Calculated properties

Compound  Space group  Functional  Lowest optical phonon at the zone centre (negative if imaginary) [cm⁻¹]
rhombohedral Mg<sub>2</sub>Ni<sub>3</sub>As  R-3m, no. 166  MACE-MPA-0 (machine-learned potential)  86.71